compound & space group & functional & remark & result \\
\hline
ordered Sc0.625Ga0.375N & C222, #21 & PBEsol & - & volume per atom 11 Å³/atom \\
ordered Sn0.5Ge0.5Se & P21/m, #11 & PBEsol & doubtful: it includes the strain energy of another functional's geometry & ΔE vs. P21/c order 8.804 meV per atom \\